DFT results

With PBEsol, we obtain for the (11-20) surface of IrRh2Pt in R-3m (6.8 Å film) a vacuum work function of 4.87 eV.